Calculated properties

DFT-HSE06 gives PtCoF<sub>6</sub> [P-31c, No. 163] a max abs(m) in Co atomic spheres of 2.66 Bohr magnetons.
DFT-r2SCAN gives TbDy(PO4)2 [I-4m2] a conduction-band effective mass of 1.60 m0.
DFT-r2SCAN predicts that CoMgLa<sub>2</sub> [P4/mmm, No. 123] has an absolute value of eQV_zz/h at the magnesium nucleus of 1.81 MHz, a highest pure quadrupole resonance frequency of magnesium of 0.542 MHz, a principal component of the electric field gradient at the cobalt site of -0.46 ×10²¹ V/m², an asymmetry parameter of the electric field gradient at Co of 0.00, an absolute value of eQV_zz/h at the cobalt nucleus of 4.63 MHz and a highest pure quadrupole resonance frequency of cobalt of 0.992 MHz.
DFT-r2SCAN gives Pt<sub>4</sub>Fe<sub>5</sub> [I4/mmm, No. 139] a d ln M/d ln V of 0.37 and a bulk modulus −V(∂P/∂V) of 208 GPa.
DFT-r2SCAN gives wurtzite BeS a conduction-band effective mass of 0.42 m0.
DFT-r2SCAN predicts that NaZnPO4 [I-4] has an absolute value of eQV_zz/h at the zinc nucleus of 7.23 MHz, a highest pure quadrupole resonance frequency of zinc of 2.17 MHz, a principal component of the electric field gradient at the phosphorus site of 0.009 ×10²¹ V/m², an asymmetry parameter of the electric field gradient at P of 0.00, a principal component of the electric field gradient at the oxygen site of 9.25 ×10²¹ V/m² and an asymmetry parameter of the electric field gradient at O of 0.32.
DFT-r2SCAN gives Al<sub>3</sub>MgY [Cmcm, No. 63] an unscreened free-carrier plasma energy ħω_p of 4.08 eV, a lowest principal unscreened plasma frequency of 2.00 eV, a lowest plasmon frequency of 14.21 eV, an opaque-surface solar absorptance α<sub>sol</sub> of 36 %, a fraction of daylight transmitted by a 10-nm-thick film of 14 % and a spectral extent of optical hyperbolicity of 0.00 eV.
r2SCAN+rVV10 gives AsS<sub>2</sub> [P-1, No. 2] a number of 4s electrons per arsenic atom in filled states of 1.8, a centre of gravity of the occupied As 4s states with respect to the top of the valence band of -10.07 eV, a number of 4p electrons per arsenic atom in filled states of 2.7, a number of 3p electrons per sulfur atom in filled states of 4.3 and a centre of gravity of the occupied S 3p states with respect to the top of the valence band of -3.00 eV.
r2SCAN+rVV10 gives NbSrTlS<sub>4</sub> [P2<sub>1</sub>/m, No. 11] a number of 6s electrons per thallium atom in filled states of 1.9, a centre of gravity of the occupied Tl 6s states with respect to the top of the valence band of -3.50 eV, a number of 6p electrons per thallium atom in filled states of 0.8, a number of 4d electrons per niobium atom in filled states of 3.9, a number of 3p electrons per sulfur atom in filled states of 4.7 and a centre of gravity of the occupied S 3p states with respect to the top of the valence band of -1.57 eV.
r2SCAN+U gives CuBa<sub>2</sub>Tl<sub>2</sub>O<sub>6</sub> [Cmce, No. 64] a theoretical smallest direct band-gap energy E<sub>g</sub>,dir of 0.58 eV and a theoretical fundamental gap including spin–orbit effects of 0.16 eV.
r2SCAN+rVV10 gives FeCs<sub>3</sub>S<sub>3</sub> [Cmce, No. 64] an energy separation to the next valence band of the same spin of 0.00 eV.
DFT-r2SCAN predicts that Rb<sub>3</sub>AmP<sub>2</sub>O<sub>8</sub> [P-3m1, No. 164] has an avg. Bader charge (Rb) of 0.88 e, an avg. Bader charge (Am) of 2.21 e, an avg. Bader charge (P) of 3.85 e and an avg. Bader charge (O) of -1.57 e.